Calculated properties

amorphous InGaZnO4 of low density (5.24 g/cm³), O atom (bonded to 1 In, 1 Ga and 1 Zn at 1.82 to 2.05 Å), defect-free, quenched sample 8 / HSE06 on r2SCAN geometries (remark: such values missed their lab check; a learned potential made the glass) / quadrupole coupling C_Q of ¹⁷O 6.06 MHz